{"formula": "bixbyite indium(III) oxide", "case": "Ni_In, S6-symmetric In site, charge -1, 2 unpaired electrons, no free-carrier scattering, 1e20 defects/cm³, 300 K, relaxation-time approximation", "xc": "r2SCAN + T-matrix and Boltzmann transport", "remark": "this method missed its lab check on dopants that give free carriers; the defect's scattering is probably a little low; leaves out scattering by the defect's spin or reorientation", "upper cutoff frequency for 50% of the cumulative phonon thermal conductivity [THz]": 1.5, "phonon mean free path at 50% cumulative thermal conductivity [nm]": 120}